DFT results

Within transition-state theory on optB88-vdW//r2SCAN+rVV10, the reaction [CO2]H* + RuO4 → [CO2]ORuO2(OH)* at a full inhibitor layer of HCOOH (bound by HCOOH + NH2* → CHO2* + NH3; 4.3 per nm²), less one molecule per cell, on a-Si3N4 with 4.3 NH2/nm² and 4.3 NH/nm² (1.16 nm² supercell, gas pressure 10 Pa) (remark: not checked against measurements; its edge-sharing tetrahedra may be unusually reactive; one patch of a glass that a learned potential made; the slab has a lower form; with estimated vibrations) is found to have an Arrhenius parameter Ea for the rate constant from the adsorbed state at 250 °C of 0.65 eV, a log10 k_fwd (k_fwd in s⁻¹, adsorbed reactant) at 250 °C of 5.6, a common logarithm of the rate coefficient for the reverse process (per second) at 250 °C of -3.3 and a log10 of the reactive sticking coefficient at 250 °C of -4.1.
Within transition-state theory on rev-vdW-DF2//r2SCAN+rVV10, the reaction CHO2* + H2 → HCOOH + H* at a full inhibitor layer of HCOOH (bound by HCOOH + OH* → CHO2* + H2O; 4.1 per nm²) on amorphous SiO2 surface bearing 4.1 OH groups per nm² (1.45 nm² supercell, gas pressure 10 Pa) (remark: r2SCAN+rVV10 missed its lab check on layers' densities and losses; one patch of a glass that a learned potential made; the slab has a lower form) is found to have an Arrhenius parameter Ea for the rate constant from the adsorbed state at 250 °C of 1.15 eV, a log10 k_fwd (k_fwd in s⁻¹, adsorbed reactant) at 250 °C of -1.6, a common logarithm of the rate coefficient for the reverse process (per second) at 250 °C of 5.8, an Arrhenius activation energy of the gaseous product's desorption step, 250 °C of 0.33 eV, a log10 of the desorption rate constant of the gaseous product in s⁻¹ at 250 °C of 12.5 and a log10 of the reactive sticking coefficient at 250 °C of -14.4.
The reaction Mo(CO)6 → Mo(CO)5* + CO at a full inhibitor layer of butyl(dimethylamino)dimethylsilane (bound by SiMe2(nBu)(NMe2) + H* → SiC6H15* + C2H7N; 2.7 per nm²), less one molecule per cell, on amorphous Al2O3 with 7.2 OH per nm² (1.11 nm² cell, gas at 10 Pa) was studied in transition-state theory on HSE06-D3(BJ)//r2SCAN+rVV10 (remark: not checked against measurements; one patch of a glass that a learned potential made; the reference layer relaxed to a lower form; the slab has a lower form; with estimated vibrations), where its Arrhenius parameter Ea for the rate constant from the adsorbed state at 250 °C equals 1.80 eV, its log10 k_fwd (k_fwd in s⁻¹, adsorbed reactant) at 250 °C equals -5.0, its common logarithm of the rate coefficient for the reverse process (per second) at 250 °C equals 3.0 and its log10 of the reactive sticking coefficient at 250 °C equals -17.3.
Within transition-state theory on rev-vdW-DF2//r2SCAN+rVV10, the reaction O-H* + HfCpCl3 → O-Hf(C5H5)Cl2* + HCl (HfCpCl3 = trichloro(cyclopentadienyl)hafnium) at a full inhibitor layer of (dimethylamino)trimethylsilane (bound by SiMe3(NMe2) + H* → SiC3H9* + C2H7N; 2.5 per nm²), less one molecule per cell, on amorphous HfO2 surface bearing 6.7 OH groups per nm² (1.19 nm² supercell, gas pressure 10 Pa) (remark: not checked against measurements; one patch of a glass that a learned potential made; with estimated vibrations) is found to have an Arrhenius parameter Ea for the rate constant from the adsorbed state at 250 °C of 1.07 eV, a log10 k_fwd (k_fwd in s⁻¹, adsorbed reactant) at 250 °C of 3.8, a common logarithm of the rate coefficient for the reverse process (per second) at 250 °C of 10.9 and a log10 of the reactive sticking coefficient at 250 °C of -6.7.
Within transition-state theory on r2SCAN+rVV10, the reaction CoCp(CO)2 → Co(CO)2* + C5H5* (CoCp(CO)2 = dicarbonyl(cyclopentadienyl)cobalt) on bare TiN(100) (1.16 nm² cell, gas at 10 Pa) (remark: this method missed its lab check on sticking probabilities; a higher saddle may lie on the way; a lower path may exist; the adsorbed molecule has a nearly broken bond; the saddle may be that of another motion) is found to have an Arrhenius parameter Ea for the rate constant from the adsorbed state at 250 °C of 1.25 eV, a log10 of the attempt frequency for reaction from the adsorbed state in s⁻¹ at 250 °C of 12.5, a log10 k_fwd (k_fwd in s⁻¹, adsorbed reactant) at 250 °C of 0.4 and a base-10 logarithm of the per-site forward rate in s⁻¹ at 250 °C, assuming no reverse reaction of 0.4.
The reaction Ru(EtCp)(dmpd) → C14H19Ru* + H* (by C-H scission; Ru(EtCp)(dmpd) = (2,4-dimethylpentadienyl)(ethylcyclopentadienyl)ruthenium) on bare ruthenium(0001) (1.01 nm² supercell, gas pressure 10 Pa) was studied in transition-state theory on optB88-vdW//r2SCAN+rVV10 (remark: r2SCAN+rVV10 missed its lab check on sticking probabilities; a lower path may exist; crowded by its periodic images; the adsorbed molecule has a nearly broken bond), where its Arrhenius parameter Ea for the rate constant from the adsorbed state at 250 °C equals 1.51 eV and its log10 k_fwd (k_fwd in s⁻¹, adsorbed reactant) at 250 °C equals 0.0.
The reaction O-H* + Ru(tmm)(CO)3 → O-Ru(CO)3(tmm·H)* (Ru(tmm)(CO)3 = tricarbonyl(trimethylenemethane)ruthenium) at a full inhibitor layer of acetic acid (bound by AcOH + OH* → C2H3O2* + H2O; 3.9 per nm²), less one molecule per cell, on amorphous Ta2O5 surface bearing 4.7 OH groups per nm² (1.27 nm² supercell, gas pressure 10 Pa) was studied in transition-state theory on ωB97M-V//r2SCAN+rVV10 (remark: not checked against measurements; one patch of a glass that a learned potential made; the slab has a lower form; with estimated vibrations), where its Arrhenius parameter Ea for the rate constant from the adsorbed state at 250 °C equals 1.07 eV, its log10 k_fwd (k_fwd in s⁻¹, adsorbed reactant) at 250 °C equals 2.3, its common logarithm of the rate coefficient for the reverse process (per second) at 250 °C equals 5.9 and its base-10 logarithm of the per-site forward rate in s⁻¹ at 250 °C, assuming no reverse reaction equals -0.5.
The reaction HfCl4 → HfCl3* + Cl* at a full inhibitor layer of dichlorodimethylsilane (bound by SiMe2Cl2 → SiC2H6* + 2 Cl*; 2.0 per nm²) on bare tungsten(110) (1.48 nm² supercell, gas pressure 10 Pa) was studied in transition-state theory on optB88-vdW//r2SCAN+rVV10 (remark: not checked against measurements; from a constrained structure, not a true saddle; the inhibitors move aside, over an unknown barrier; with estimated vibrations), where its Arrhenius parameter Ea for the rate constant from the adsorbed state at 250 °C equals 0.35 eV, its log10 k_fwd (k_fwd in s⁻¹, adsorbed reactant) at 250 °C equals 9.8, its common logarithm of the rate coefficient for the reverse process (per second) at 250 °C equals 12.6 and its base-10 logarithm of the per-site forward rate in s⁻¹ at 250 °C, assuming no reverse reaction equals 4.1.